First-principles data

compound & space group & theory & remark & mixing enthalpy with respect to P-43m BeCd3S4 and P-43m BeZn3S4 [meV/atom] \\
\hline
BeZnCd2S4 & No. 111 & PBEsol & doubtful: the cell and its end members may not have kept one structure & 13.29 \\